Si(111) whose top-layer Si atoms each carry one H, etch step (*Si)SiH3 + HF(g) → *SiH + SiH3F(g) (HF breaking the last Si-Si back bond), surface unit cell of 1.15 nm² by ωB97M-V//r2SCAN+rVV10 (remark: not checked against measurements) → adsorption energy E_ads prior to reaction, with negative values for exothermic adsorption -0.12 eV, ΔE (separated reactants → separated products) -0.98 eV, final-state energy before desorption, relative to the separated reactants -1.11 eV, desorption energy of the gaseous reaction product 0.13 eV